Simulation summary

the reaction cyclo[C(CH2CH3)(SiH)CHCHCHCH]* → cyclo[C(CH2CH3)(Si)CHCHCHCH]* + H* on Ni/Si-terminated NiSi(010) (axes b < a < c); r2SCAN+rVV10//rev-vdW-DF2 (remark: not checked against measurements); reaction energy E_rxn, non-interacting separate adsorbates -0.10 eV
otherwise clean Si(001)-2×1, with one Sn atom as the first atom's partner in its dimer, reaction H* + H* → H2(g) (recombinative desorption) at neighbouring atoms of two dimers in one row (Si-H and Si-H), 2.36 nm² cell; RPBE//r2SCAN+rVV10 (remark: not checked against measurements); reaction energy with products at infinite separation 1.47 eV; ΔE_rxn (adsorbed products, before desorption) 1.50 eV; energy of desorption of the gaseous product -0.02 eV
pristine W(110), reaction MoCl5 → MoCl4* + Cl* at a full inhibitor layer of diethyl sulfide (bound by Et2S → C2H5S* + C2H5*; 2.7 per nm²), 1.48 nm² of surface per supercell; optB88-vdW//r2SCAN+rVV10 (remark: not checked against measurements; the inhibitors move aside, over an unknown barrier); energy change of reaction from isolated reactants to adsorbed products -2.69 eV
a-SiO2 with a surface OH coverage of 4.1 per nm², reaction O-[C4H12NSi]* + AlMe3 → O-AlMe2* + [C4H12NSi]Me (AlMe3 = trimethylaluminium) at a full inhibitor layer of bis(dimethylamino)dimethylsilane (bound by SiMe2(NMe2)2 + H* → SiC4H12N* + C2H7N; 2.1 per nm²), 1.45 nm² of surface per supercell; ωB97M-V//r2SCAN+rVV10 (remark: not checked against measurements; one patch of a glass that a learned potential made; other bonds change too; the slab has a lower form); E(separated products) − E(separated reactants) -1.03 eV